| compound | space group | system | functional | result |
|---|---|---|---|---|
| KNaCu6S4 | Cm | - | HSE06 hybrid DFT | calculated energy band gap 1.32 eV |
| ScTi3B6C | R3m | - | r2SCAN meta-GGA | ρ 4.35 g/cm3; E_compound − E_competing phases 2 meV per atom; cohesive energy Ec 6.74 eV/atom; N(EF) 0.18 per eV per atom |
| VBeSi | P63/mmc | - | r2SCAN meta-GGA | ρ 4.30 g/cm3; E_compound − E_competing phases 184 meV per atom; cohesive energy Ec 4.66 eV/atom; N(EF) 0.43 per eV per atom |
| Ca2MgB2N4 | I-42d | - | DFT (PBEsol) | ΔHf -1.06 eV/atom |
| Li4NbO4 | I4/m | (101) surface | r2SCAN meta-GGA | γ_surf 0.51 J/m2 |
| Mo2CrHg3B6P12 | P-62m | - | HSE06 hybrid DFT | calculated energy band gap 0.00 eV |
| Ru3In2Sb5 (ruthenium indium antimonide) | I4/mmm | - | r2SCAN+rVV10 | ΔHf -0.20 eV/atom |
| LaYSb2Se6 | P21/c | (011) surface | r2SCAN meta-GGA | γ_surf 0.34 J/m2 |
| Sr2AgO3 (strontium silver oxide) | Immm | - | r2SCAN meta-GGA | ΔHf -2.11 eV/atom |
| LiMgAgZnAs2 | P-4m2 | - | r2SCAN meta-GGA | volume 18.9 A^3/atom |
| Ca4SbBr5 | P2/m | - | phonons at Γ and the response to a field (r2SCAN+rVV10) | static dielectric constant used in AMSET 7.5; effective polar phonon energy 25 meV |
| HfTiNb4O8N4 | Pc | - | HSE06 hybrid DFT | calculated smallest direct gap 3.05 eV; calculated Eg^SOC 2.97 eV; ρ 6.78 g/cm3; E_compound − E_competing phases 17 meV per atom |